DFT results

AsAlO3 [R3m] (at 3 GPa) was studied in GGA-PBE, where its computed minimum direct band gap equals 4.455 eV. Within PET-OMat-S (machine-learned potential), CdZnTe2 [R3m] (+1% (0001) biaxial strain) (remark: without LO-TO splitting) is found to have a highest optical phonon frequency at Γ of 162 cm-1.